crystal	symmetry	case	method	result	expt.
Ga$_4$MnRh$_2$	P4/mmm, No. 123	-	r2SCAN meta-GGA	lattice constant a 4.234 Å; lattice constant c 5.845 Å; density 8.550 g/cm³; mean distance to the nearest neighbour 2.553 Å	-
α-OSn	P4/nmm, No. 129	under uniaxial strain of -2.4% in the [110] direction	r²SCAN+D3(BJ)	lattice constant a 3.751 Å; lattice constant c 4.822 Å; density 6.597 g/cm³; mean distance to the nearest neighbour 2.206 Å; shortest distance from O to its first shell of neighbours 2.206 Å; longest distance from O to its first shell of neighbours 2.206 Å	unstrained OSn (litharge type (B10), P4/nmm): a = 3.802, c = 4.836 Å (299 K); unstrained OSn (tetragonal, P4/nmm): density 6.45 g/cm³ (298 K)
S$_4$SeTe$_3$W$_4$	Cm, No. 8	-	r²SCAN+D3(BJ)	lattice constant a 27.07 Å; lattice constant b 3.308 Å; lattice constant c 5.726 Å; density 8.781 g/cm³; mean distance to the nearest neighbour 2.521 Å; β of the conventional cell 102.2 °	-
Cd$_4$S$_4$SeZn	P1, No. 1	-	HSE06 hybrid DFT	lattice constant a 5.852 Å; lattice constant b 7.139 Å; lattice constant c 7.156 Å; density 4.808 g/cm³; mean distance to the nearest neighbour 2.464 Å	-